Calculated properties

Calculations on Pd2CoNi3Sn8 (P1) with HSE yield a formation energy per atom of -0.28 eV per atom. Calculations on CsGaBiH (P3m1) with r²SCAN yield a mean atomic volume of 30.1 Å³ per atom. With LDA, we obtain for Mg4Ag3 (R-3) (remark: doubtful) a DOS within ~0.4 eV of E_F of 0.325 states/eV per atom. With HSE, we obtain for the (11-20) surface plane of Mn2AsSb (P-6m2) (3.7 Å film) (remark: doubtful) a spin polarization near the Fermi level of 100 %. Calculations on a substitutional Sr impurity at the Ba site (SrBa) in Ba3MnN3 (P63/m) (1 in 12) with optB88-vdW yield a DOS within ~0.4 eV of E_F of 0.468 states/eV per atom, a spin polarization near the Fermi level of 49.84 % and a maximum spin magnetic moment on a single atom of 0.889 μB. With HSE06+D3(BJ), we obtain for a sheet of VSnSe4 (C2/m) (2 layers) a calculated E_g of 0.00 eV. Calculations on a substitutional In impurity at the Si site (InSi) (site 4 of 4) in Sn4Si4CGe7 (P1) (1 in 8) with HSE yield a calculated highest occupied to lowest unoccupied eigenvalue gap of 0.000 eV. With PET-MAD-S 1.6 (machine-learned potential), we obtain for Pd2Au8Al (C2/m) a wavenumber of the lowest-lying optical phonon at the Brillouin zone centre (negative if imaginary) of 37.93 1/cm. Calculations on a neutral P-site vacancy (VP) (site 8 of 8) in In3GaAl4P8 (P3m1) (48-atom cell, from the pure elements) with GGA-PBEsol yield an energy of formation of 4.03 eV. Calculations on a substitutional As impurity at the Se site (AsSe) (next to 1 Cd and 3 Zn) in Cd3Zn2S2Se3 (Cm) (1 in 9) with HSE yield a calculated highest occupied to lowest unoccupied eigenvalue gap of 0.000 eV. Calculations on a neutral As-site vacancy (VAs) (site 1 of 4) in In2GaAs2Sb (Pmm2) (24-atom cell, from the pure elements) with GGA-PBEsol yield an energy of formation of 2.22 eV. Calculations on a 2D form of TaSe2 (Cmce) (1 layer) with HSE06+D3(BJ) yield a calculated E_g of 0.00 eV. In experiments on bulk TaSe2 (2H, P63/mmc), the band gap is 0 eV (a metal, no gap).